| Formula | Case | Functional | Remark | Residual Sb vacancy count | Residual Te vacancy count |
|---|---|---|---|---|---|
| Sb2Te3 | Sb primary knock-on atom (PKA), Bi2Te3-type, 6 Te nearest neighbours, 140 atoms, 0 K, lattice fixed at r2SCAN+rVV10, PKA launched about 3° off [11-20], 43° away from a bonded neighbour, passing 0.2 Å from the Sb atom lying 4.3 Å ahead, one run with an 7.57 eV PKA | r2SCAN molecular dynamics | an atom ends near the limit at which its site counts as vacant | 1 | 0.00 |